Calculated properties

According to r2SCAN, CaLa2O4 (Fd-3m) has a mean Bader charge (Ca) of 1.61 e, a mean Bader charge (La) of 2.07 e and a mean Bader charge (O) of -1.44 e.
At the r2SCAN+rVV10 level, triclinic C8H12O4 (P-1) shows an electrons per atom (filled shells, C 2p) of 2.7, a band centre from the valence band top (filled shells, C 2p) of -4.48 eV, an electrons per atom (filled shells, H 1s) of 0.6, a band centre from the valence band top (filled shells, H 1s) of -4.78 eV, an electrons per atom (filled shells, O 2p) of 4.6 and a band centre from the valence band top (filled shells, O 2p) of -3.59 eV.
According to r2SCAN shifted to the HSE06 gap, trigonal CeNa2P2 (P-3m1) has a calculated onset above band gap of 0.41 eV, an onset of direct absorption at 10 per μm of 1.89 eV, a direct absorption at 589 nm of 28 per μm and an efficiency of an ideal solar cell 0.5 μm thick by direct absorption of 19.6 %.
At the r2SCAN level, hexagonal SmK3Si2O7 (P63/mcm) shows an electrons per atom (filled shells, K 3p) of 6.0, a band centre from the valence band top (filled shells, K 3p) of -12.13 eV, an electrons per atom (filled shells, Sm 5d) of 1.3, a band centre from the valence band top (filled shells, Sm 5d) of -2.65 eV, an electrons per atom (filled shells, Si 3p) of 0.9 and a band centre from the valence band top (filled shells, Si 3p) of -3.60 eV.